DFT results

[HSE06] orthorhombic CoGa2O6 in Pnnm, #58, alternating spin-up and spin-down (001) planes: calculated band gap = 0.65 eV